orthorhombic La2ZrSe5 in Pnma by r²SCAN+rVV10 -> field gradient Vzz (La) 6.26 ×10²¹ V/m², field gradient's asymmetry (La) 0.35, quadrupole coupling size (La) 31.2 MHz, highest NQR line (La) 6.59 MHz, field gradient Vzz (Zr) 5.58 ×10²¹ V/m², field gradient's asymmetry (Zr) 0.68
cubic Fr2LiGdI6 in Fm-3m by HSE06 hybrid DFT -> calculated least direct gap 3.80 eV, calculated band gap with spin-orbit coupling 3.44 eV
RbAlF4 in Pmmn by r2SCAN meta-GGA -> elastic constant (C11) 128 GPa, elastic constant (C12) 1.4 GPa, elastic constant (C13) 24.6 GPa, elastic constant (C22) 131 GPa, elastic constant (C23) 27.4 GPa, elastic constant (C33) 88.4 GPa
tetragonal Ca3AgGa2 in P4/mmm by r2SCAN meta-GGA -> field gradient Vzz (Ga) -0.40 ×10²¹ V/m², field gradient's asymmetry (Ga) 0.00, quadrupole coupling size (Ga) 1.66 MHz, highest NQR line (Ga) 0.832 MHz
cubic RhPtCuSn in F-43m by r2SCAN meta-GGA -> interband ε2 (0.5 eV) 29, interband ε2 (0.75 eV) 24, interband ε2 (1 eV) 20, interband ε2 (1.25 eV) 18, interband ε2 (1.5 eV) 17, interband ε2 (2 eV) 12
tetragonal CaMnF4 in I4/mcm by GW (G0W0 from r²SCAN) -> calculated least direct gap 7.38 eV, calculated band gap with spin-orbit coupling 7.28 eV, quasiparticle weight at valence top 0.79, quasiparticle weight at conduction bottom 0.87
C26H26Br2O2P2 in P-1 by r²SCAN+rVV10 -> electrons per atom (filled shells, C 2p) 2.9, band centre from the valence band top (filled shells, C 2p) -4.59 eV, electrons per atom (filled shells, H 1s) 0.7, band centre from the valence band top (filled shells, H 1s) -5.69 eV, electrons per atom (filled shells, P 3p) 1.8, band centre from the valence band top (filled shells, P 3p) -6.13 eV
orthorhombic NiRh5Pt6 in Immm by r2SCAN meta-GGA -> volume 14.4 Å³/atom